Calculated properties

Task: estimate the r²SCAN with HSE06 band edges result for the Ca(Ba) defect in Ba2CaWO6 [I4/m, #87] (in the growth that favours it most).
Answer: defect formation enthalpy with the Fermi energy at midgap 0.82 eV

Q: What does r2SCAN give for NaLa2IrO6 [P21/c]?
A: The main component V_zz of the EFG tensor at Ir is 24.5 ×10²¹ V/m², the Ir quadrupolar asymmetry parameter η_Q is 0.13, the Ir quadrupolar coupling constant C_Q (absolute value) is 483 MHz and the max. NQR freq. (Ir) is 242 MHz.

Task: estimate the r²SCAN + spin-orbit coupling result for TiVZn [P21/m, #11].
Answer: magnetocrystalline anisotropy K 0.012 MJ/m³ and magnetic anisotropy energy (MAE) 0.0034 meV per magnetic atom

Task: estimate the r2SCAN result for SrYMnS4 [P-1, #2].
Answer: electron effective mass m_n* (density of states) 8.4 mₑ, N_c at 300 K 6.1e+20 cm⁻³, ΔE to next CB (same spin) 0.01 eV, effective mass of a hole (m*_h) 3.1 mₑ, hole density-of-states effective mass 4.3 mₑ and effective density of states in the valence band at 300 K 2.2e+20 cm⁻³